DFT results

We ran r²SCAN on HSE06 geometries on carbon on the silicon site complexed with a vanadium-for-silicon substitution in 4H-silicon carbide (4H polytype, charge -1, spin 1, on the quasi-cubic site of Si and the quasi-cubic site of Si, about C1 symmetry, nucleus: Si with 4 C at 1.88 to 1.92 Å, 3.03 Å from the atom with the most spin) (remark: the isotropic part lacks core polarization) and found that its ²⁹Si Fermi contact term is -18.2 MHz and its A_dip(²⁹Si) (A∥ = A_iso + 2A_dip) is -0.77 MHz.